Relaxed structures from a DFT study of the etch step *TiF + HF(g) → *TiF-F + H (on 1 O) (HF splitting its H-F bond) on fluorinated anatase TiO2(001), with 4.7 terminal F per nm²

They can include metastable forms and reference structures, such as a clean host or a free molecule. Learned potentials proposed many of the starting structures, and made any amorphous part.

A slab (F13HO66Ti36), relaxed in r2SCAN+rVV10 with the first 57 atoms held:
116
Lattice="11.3252 0 0 0 11.3252 0 0 0 25" pbc="T T F"
F 3.768 4.335 6.008
F 7.544 4.325 6
F 11.319 4.337 6.009
F 3.769 6.906 6.008
F 7.546 6.896 6.016
F 11.319 6.907 6.008
O 3.77 1.609 6.82
O 7.545 1.607 6.821
O 11.318 1.609 6.819
O 3.769 9.633 6.819
O 7.543 9.63 6.817
O 11.321 9.633 6.818
Ti 3.769 3.296 7.407
Ti 7.544 3.295 7.405
Ti 11.319 3.296 7.407
Ti 3.769 7.946 7.407
Ti 7.545 7.944 7.408
Ti 11.32 7.946 7.406
Ti 3.769 11.283 7.59
Ti 7.544 11.28 7.59
Ti 11.319 11.283 7.589
O 1.882 3.5 7.858
O 5.658 3.503 7.857
O 9.432 3.503 7.857
O 1.882 7.74 7.858
O 5.657 7.74 7.858
O 9.433 7.743 7.859
O 1.882 11.284 7.949
O 5.657 11.283 7.949
O 9.432 11.28 7.949
O 3.77 3.715 9.383
O 7.545 3.715 9.383
O 11.32 3.714 9.383
O 3.77 7.529 9.384
O 7.545 7.529 9.384
O 11.32 7.528 9.384
O 3.769 11.283 9.504
O 7.545 11.282 9.504
O 11.319 11.285 9.504
Ti 1.884 3.74 9.813
Ti 5.659 3.74 9.813
Ti 9.433 3.74 9.813
Ti 1.882 7.504 9.814
Ti 5.657 7.505 9.814
Ti 9.433 7.505 9.813
Ti 1.882 11.285 9.899
Ti 5.657 11.286 9.899
Ti 9.432 11.286 9.899
O 1.883 5.622 10.229
O 5.657 5.622 10.229
O 9.433 5.622 10.229
O 1.882 1.847 10.27
O 5.657 1.847 10.27
O 9.431 1.847 10.27
O 1.881 9.396 10.271
O 5.657 9.396 10.271
O 9.433 9.396 10.272
O 1.906 3.735 11.806
O 5.658 3.74 11.803
O 9.41 3.735 11.806
O 1.862 7.506 11.844
O 5.658 7.501 11.846
O 9.454 7.506 11.844
O 1.938 11.29 11.851
O 5.658 11.289 11.858
O 9.377 11.29 11.851
Ti 1.887 1.87 12.199
Ti 5.658 1.867 12.198
Ti 9.429 1.869 12.199
Ti 1.866 5.627 12.272
Ti 5.658 5.621 12.265
Ti 9.45 5.627 12.272
Ti 1.913 9.377 12.271
Ti 5.658 9.37 12.272
Ti 9.402 9.377 12.271
O 11.32 1.827 12.595
O 3.774 1.876 12.601
O 7.541 1.877 12.601
O 11.321 5.496 12.65
O 3.771 5.589 12.689
O 7.544 5.589 12.688
O 3.78 9.419 12.698
O 7.536 9.419 12.698
O 11.32 9.562 12.655
O 1.88 1.841 14.161
O 9.435 1.841 14.16
O 5.658 1.86 14.16
O 5.658 5.404 14.217
O 1.886 5.48 14.229
O 9.429 5.48 14.228
O 1.906 9.484 14.248
O 9.41 9.484 14.249
O 5.658 9.552 14.249
F 11.321 7.554 14.319
Ti 11.32 1.798 14.493
Ti 3.77 1.854 14.503
Ti 7.546 1.854 14.503
Ti 11.32 9.566 14.567
Ti 3.768 5.206 14.66
Ti 7.548 5.206 14.66
Ti 11.321 5.362 14.689
Ti 3.778 9.803 14.699
Ti 7.537 9.803 14.699
O 11.32 0.011 15.06
O 11.32 3.601 15.078
O 3.766 0.175 15.235
O 7.549 0.175 15.235
O 3.753 3.519 15.256
O 7.563 3.518 15.256
F 3.789 6.264 16.051
F 7.528 6.263 16.052
F 3.778 8.848 16.162
F 7.537 8.847 16.162
F 11.32 6.182 16.357
H 11.319 7.683 16.434
F 11.319 8.673 16.483

A slab (F13HO66Ti36), relaxed in r2SCAN+rVV10 with the first 57 atoms held:
116
Lattice="11.3252 0 0 0 11.3252 0 0 0 25" pbc="T T F"
F 3.768 4.335 6.008
F 7.544 4.325 6
F 11.319 4.337 6.009
F 3.769 6.906 6.008
F 7.546 6.896 6.016
F 11.319 6.907 6.008
O 3.77 1.609 6.82
O 7.545 1.607 6.821
O 11.318 1.609 6.819
O 3.769 9.633 6.819
O 7.543 9.63 6.817
O 11.321 9.633 6.818
Ti 3.769 3.296 7.407
Ti 7.544 3.295 7.405
Ti 11.319 3.296 7.407
Ti 3.769 7.946 7.407
Ti 7.545 7.944 7.408
Ti 11.32 7.946 7.406
Ti 3.769 11.283 7.59
Ti 7.544 11.28 7.59
Ti 11.319 11.283 7.589
O 1.882 3.5 7.858
O 5.658 3.503 7.857
O 9.432 3.503 7.857
O 1.882 7.74 7.858
O 5.657 7.74 7.858
O 9.433 7.743 7.859
O 1.882 11.284 7.949
O 5.657 11.283 7.949
O 9.432 11.28 7.949
O 3.77 3.715 9.383
O 7.545 3.715 9.383
O 11.32 3.714 9.383
O 3.77 7.529 9.384
O 7.545 7.529 9.384
O 11.32 7.528 9.384
O 3.769 11.283 9.504
O 7.545 11.282 9.504
O 11.319 11.285 9.504
Ti 1.884 3.74 9.813
Ti 5.659 3.74 9.813
Ti 9.433 3.74 9.813
Ti 1.882 7.504 9.814
Ti 5.657 7.505 9.814
Ti 9.433 7.505 9.813
Ti 1.882 11.285 9.899
Ti 5.657 11.286 9.899
Ti 9.432 11.286 9.899
O 1.883 5.622 10.229
O 5.657 5.622 10.229
O 9.433 5.622 10.229
O 1.882 1.847 10.27
O 5.657 1.847 10.27
O 9.431 1.847 10.27
O 1.881 9.396 10.271
O 5.657 9.396 10.271
O 9.433 9.396 10.272
O 1.922 3.739 11.799
O 5.658 3.744 11.806
O 9.394 3.74 11.799
O 5.658 7.499 11.849
O 1.846 7.497 11.856
O 9.47 7.497 11.856
O 1.917 11.29 11.853
O 5.657 11.285 11.857
O 9.398 11.291 11.853
Ti 1.895 1.867 12.19
Ti 5.658 1.865 12.196
Ti 9.42 1.868 12.19
Ti 1.882 5.625 12.262
Ti 5.658 5.626 12.266
Ti 9.433 5.626 12.262
Ti 1.863 9.382 12.289
Ti 5.658 9.374 12.29
Ti 9.453 9.382 12.289
O 3.778 1.859 12.595
O 7.537 1.858 12.595
O 11.32 1.857 12.561
O 11.32 5.471 12.669
O 3.767 5.6 12.7
O 7.547 5.6 12.699
O 3.767 9.391 12.723
O 7.548 9.392 12.723
O 11.32 9.491 12.675
O 1.883 1.89 14.139
O 9.432 1.89 14.139
O 5.658 1.883 14.155
O 1.874 5.424 14.23
O 5.658 5.411 14.224
O 9.441 5.425 14.229
O 5.658 9.629 14.245
O 1.875 9.618 14.253
O 9.441 9.617 14.253
Ti 11.32 1.848 14.46
Ti 3.772 1.867 14.506
Ti 7.543 1.866 14.505
F 11.322 7.587 14.535
Ti 11.321 5.183 14.645
Ti 3.771 5.205 14.675
Ti 7.546 5.205 14.675
Ti 3.767 9.84 14.686
Ti 7.549 9.84 14.686
Ti 11.32 9.794 14.743
O 11.32 0.201 15.189
O 11.32 3.527 15.226
O 3.763 0.211 15.258
O 7.552 0.211 15.258
O 3.765 3.526 15.274
O 7.551 3.526 15.274
H 11.321 7.27 15.498
F 3.761 6.259 16.065
F 7.553 6.257 16.066
F 3.766 8.823 16.103
F 7.549 8.822 16.102
F 11.32 6.117 16.254
F 11.32 9.144 16.395

A slab (F13HO66Ti36), relaxed in r2SCAN+rVV10 with the first 57 atoms held:
116
Lattice="11.3252 0 0 0 11.3252 0 0 0 25" pbc="T T F"
F 3.768 4.335 6.008
F 7.544 4.325 6
F 11.319 4.337 6.009
F 3.769 6.906 6.008
F 7.546 6.896 6.016
F 11.319 6.907 6.008
O 3.77 1.609 6.82
O 7.545 1.607 6.821
O 11.318 1.609 6.819
O 3.769 9.633 6.819
O 7.543 9.63 6.817
O 11.321 9.633 6.818
Ti 3.769 3.296 7.407
Ti 7.544 3.295 7.405
Ti 11.319 3.296 7.407
Ti 3.769 7.946 7.407
Ti 7.545 7.944 7.408
Ti 11.32 7.946 7.406
Ti 3.769 11.283 7.59
Ti 7.544 11.28 7.59
Ti 11.319 11.283 7.589
O 1.882 3.5 7.858
O 5.658 3.503 7.857
O 9.432 3.503 7.857
O 1.882 7.74 7.858
O 5.657 7.74 7.858
O 9.433 7.743 7.859
O 1.882 11.284 7.949
O 5.657 11.283 7.949
O 9.432 11.28 7.949
O 3.77 3.715 9.383
O 7.545 3.715 9.383
O 11.32 3.714 9.383
O 3.77 7.529 9.384
O 7.545 7.529 9.384
O 11.32 7.528 9.384
O 3.769 11.283 9.504
O 7.545 11.282 9.504
O 11.319 11.285 9.504
Ti 1.884 3.74 9.813
Ti 5.659 3.74 9.813
Ti 9.433 3.74 9.813
Ti 1.882 7.504 9.814
Ti 5.657 7.505 9.814
Ti 9.433 7.505 9.813
Ti 1.882 11.285 9.899
Ti 5.657 11.286 9.899
Ti 9.432 11.286 9.899
O 1.883 5.622 10.229
O 5.657 5.622 10.229
O 9.433 5.622 10.229
O 1.882 1.847 10.27
O 5.657 1.847 10.27
O 9.431 1.847 10.27
O 1.881 9.396 10.271
O 5.657 9.396 10.271
O 9.433 9.396 10.272
O 1.875 3.738 11.812
O 5.649 3.741 11.796
O 9.452 3.74 11.812
O 1.888 7.513 11.848
O 5.658 7.499 11.847
O 9.427 7.511 11.846
O 9.383 11.29 11.845
O 1.938 11.282 11.851
O 5.652 11.288 11.865
Ti 1.886 1.873 12.197
Ti 5.654 1.864 12.195
Ti 9.439 1.872 12.195
Ti 1.849 5.634 12.281
Ti 5.649 5.609 12.269
Ti 9.481 5.631 12.279
Ti 1.916 9.382 12.285
Ti 5.653 9.357 12.271
Ti 9.404 9.382 12.26
O 11.323 1.792 12.578
O 3.775 1.891 12.593
O 7.544 1.915 12.588
O 3.763 5.593 12.698
O 7.548 5.586 12.694
O 11.324 5.592 12.651
O 3.792 9.427 12.729
O 7.517 9.45 12.697
O 11.323 9.498 12.682
O 1.891 1.792 14.149
O 9.429 1.787 14.151
O 5.66 1.876 14.152
O 5.653 5.348 14.204
O 1.874 5.441 14.239
O 9.447 5.455 14.233
O 9.397 9.515 14.187
O 5.678 9.432 14.311
O 1.903 9.497 14.265
Ti 0 1.731 14.479
Ti 3.77 1.844 14.499
Ti 7.549 1.877 14.483
Ti 7.556 5.218 14.628
Ti 11.299 9.539 14.604
Ti 3.758 5.185 14.656
F 0.034 7.627 14.696
Ti 3.774 9.778 14.727
Ti 7.523 9.794 14.681
Ti 11.324 5.274 14.782
O 11.321 3.501 15.057
O 0.015 11.32 15.093
O 3.814 0.156 15.226
O 7.499 0.154 15.17
O 3.738 3.497 15.265
O 7.582 3.527 15.252
F 7.489 6.423 15.905
F 3.817 6.28 16.017
F 3.742 8.867 16.218
F 7.961 8.99 16.266
F 11.293 5.769 16.467
H 9.473 9.036 16.53
F 10.43 9.196 16.569

A slab (F13HO66Ti36), relaxed in r2SCAN+rVV10 with the first 57 atoms held:
116
Lattice="11.3252 0 0 0 11.3252 0 0 0 25" pbc="T T F"
F 3.768 4.335 6.008
F 7.544 4.325 6
F 11.319 4.337 6.009
F 3.769 6.906 6.008
F 7.546 6.896 6.016
F 11.319 6.907 6.008
O 3.77 1.609 6.82
O 7.545 1.607 6.821
O 11.318 1.609 6.819
O 3.769 9.633 6.819
O 7.543 9.63 6.817
O 11.321 9.633 6.818
Ti 3.769 3.296 7.407
Ti 7.544 3.295 7.405
Ti 11.319 3.296 7.407
Ti 3.769 7.946 7.407
Ti 7.545 7.944 7.408
Ti 11.32 7.946 7.406
Ti 3.769 11.283 7.59
Ti 7.544 11.28 7.59
Ti 11.319 11.283 7.589
O 1.882 3.5 7.858
O 5.658 3.503 7.857
O 9.432 3.503 7.857
O 1.882 7.74 7.858
O 5.657 7.74 7.858
O 9.433 7.743 7.859
O 1.882 11.284 7.949
O 5.657 11.283 7.949
O 9.432 11.28 7.949
O 3.77 3.715 9.383
O 7.545 3.715 9.383
O 11.32 3.714 9.383
O 3.77 7.529 9.384
O 7.545 7.529 9.384
O 11.32 7.528 9.384
O 3.769 11.283 9.504
O 7.545 11.282 9.504
O 11.319 11.285 9.504
Ti 1.884 3.74 9.813
Ti 5.659 3.74 9.813
Ti 9.433 3.74 9.813
Ti 1.882 7.504 9.814
Ti 5.657 7.505 9.814
Ti 9.433 7.505 9.813
Ti 1.882 11.285 9.899
Ti 5.657 11.286 9.899
Ti 9.432 11.286 9.899
O 1.883 5.622 10.229
O 5.657 5.622 10.229
O 9.433 5.622 10.229
O 1.882 1.847 10.27
O 5.657 1.847 10.27
O 9.431 1.847 10.27
O 1.881 9.396 10.271
O 5.657 9.396 10.271
O 9.433 9.396 10.272
O 1.878 3.743 11.806
O 5.651 3.744 11.801
O 9.442 3.742 11.805
O 1.88 7.503 11.849
O 5.659 7.499 11.847
O 9.431 7.502 11.848
O 1.884 11.286 11.854
O 5.661 11.287 11.861
O 9.426 11.286 11.856
Ti 1.881 1.868 12.197
Ti 5.655 1.866 12.197
Ti 9.436 1.865 12.197
Ti 1.875 5.628 12.268
Ti 5.653 5.622 12.266
Ti 9.441 5.625 12.266
Ti 1.886 9.377 12.286
Ti 5.655 9.368 12.282
Ti 9.43 9.372 12.284
O 3.769 1.864 12.589
O 7.546 1.883 12.588
O 11.32 1.851 12.592
O 3.765 5.599 12.697
O 7.546 5.594 12.693
O 11.32 5.6 12.695
O 3.774 9.407 12.708
O 7.543 9.411 12.712
O 11.316 9.409 12.721
O 1.885 1.867 14.147
O 5.656 1.899 14.144
O 9.431 1.849 14.15
O 1.876 5.408 14.226
O 5.656 5.391 14.214
O 9.437 5.404 14.218
O 1.89 9.617 14.232
O 9.422 9.589 14.248
O 5.659 9.556 14.253
Ti 11.321 1.834 14.506
Ti 3.77 1.865 14.502
Ti 7.546 1.874 14.495
Ti 3.766 5.198 14.672
Ti 7.546 5.203 14.661
Ti 11.319 5.179 14.689
Ti 3.767 9.829 14.693
Ti 7.535 9.83 14.686
Ti 11.311 9.811 14.69
O 3.792 0.201 15.246
O 7.501 0.195 15.211
O 0.021 0.182 15.255
O 3.761 3.518 15.277
O 7.555 3.525 15.273
O 11.317 3.495 15.265
F 3.781 6.269 16.047
F 7.542 6.306 16.015
F 0.061 8.687 16.018
F 11.3 6.157 16.13
F 3.751 8.841 16.129
F 7.571 8.882 16.184
H 8.883 9.673 17.291
F 9.471 10.393 17.313
